{"formula": "ilmenite CdSnO3", "xc": "r²SCAN+rVV10 with independent particles and r²SCAN+rVV10's gap", "high-frequency dielectric constant ε_∞ in the independent-particle approximation": 4.35, "polarization anisotropy of the absorption onset [eV]": 0.14}